Simulation summary

Formula; Space group; Case; Functional; Remark; Result
LaAu5; F-43m; -; PET-MAD-S 1.6 (machine-learned potential); -; mean atomic volume 21 Å³/atom
KLiCdS2; P3m1; -; PBEsol; -; calculated minimum direct band gap 1.590 eV
Mg3HfZr2Ir3In3; Imm2; -; HSE06; -; "ω_max(Γ) of the simulation cell 318.2 1/cm; ΔH_mix relative to MgZrIrIn (F-43m) and MgHfIrIn (F-43m) -0.405 meV atom⁻¹"
Ti6GaC; R-3; -; PBEsol; -; E_form -0.4 eV per atom
CdZn2STe2; I-4m2; -; TASK; -; harmonic mean of the directional hole effective masses 0.315 m_0
BaPt; R-3m; -; HSE06; doubtful; "electronic DOS in a window of about ±0.2 eV centered on the Fermi energy 0.653 states/eV per atom; mean magnitude of the group velocity on the Fermi surface 2.501 10⁵ m/s"
Li2GeI4; C2/m; -; PBEsol; -; mean atomic volume 30 Å³/atom
MnNi4; Immm; -; PBEsol; without LO-TO splitting; highest phonon wavenumber at q = 0 (without LO–TO splitting) 278 1/cm
AgSb2Sn; P4mm; -; r2SCAN-L; -; "electronic DOS in a window of about ±0.2 eV centered on the Fermi energy 0.581 states/eV per atom; mean magnitude of the group velocity on the Fermi surface 8.000 10⁵ m/s"
ordered CdTe0.25Se0.75; P-43m; -; r²SCAN; -; "lattice thermal conductivity at 300 K, averaged over x, y and z 5.383 W/(m K); κ_l,avg (300 K, no isotope scattering) 5.471 W/(m K)"
RhPt5; C2/m; +3.6% uniaxial strain along [100]; r²SCAN; -; frequency of the lowest Γ-point optical mode (negative values denote imaginary frequencies) 79.92 1/cm
Ca2Rh3As; R-3m; -; PET-OMAD-S (machine-learned potential); without LO-TO splitting; highest phonon wavenumber at q = 0 (without LO–TO splitting) 278 1/cm
Cs2AgPBr6; Fm-3m; -; HSEsol; -; calculated minimum direct band gap 2.253 eV
Mg4S3Te; R3m; -; HSE06; -; calculated minimum direct band gap 2.097 eV
LiNaMoO4; I-4; -; r²SCAN; -; E_form -2.2 eV per atom
RbIF2; P63/mmc; -; PBEsol; -; calculated minimum direct band gap 1.977 eV
ordered Zn0.25Hg0.75Te; Amm2; -; LDA; -; mean atomic volume 32 Å³/atom
SnSi3; P-4m2; at 1 GPa; GFN1-xTB (tight binding); without LO-TO splitting; highest phonon wavenumber at q = 0 (without LO–TO splitting) 466 1/cm
Sc6Ga2N; Fm-3m; -; BLYP; -; calculated E_gap 0.0 eV
stannite Cu2HgSnSe4; I-42m; +4.5% shear strain between [001] and [110]; GAM; -; frequency of the lowest Γ-point optical mode (negative values denote imaginary frequencies) 38.46 1/cm
ScInSe2; P6_3/mmc; -2% biaxial strain in the (0001) plane; HSE06; -; "calculated minimum direct band gap 1.886 eV; strain-induced change in total energy 5.891 meV atom⁻¹; average in-plane stress (σ_xx + σ_yy)/2 (tensile > 0) -1.910 GPa"
TeSe2; C2; at 4 GPa; mBEEF; -; calculated E_gap 0.3 eV
BaPbTi2O6; P4mm; -; MACE-MPA-0+D3(BJ) (machine-learned potential); -; mean atomic volume 13 Å³/atom
InGaAl2P4; Cm; -; r²SCAN; -; "minimum first-shell distance around In 2.508 Å; longest In–X distance (X = first-shell neighbor) 2.544 Å"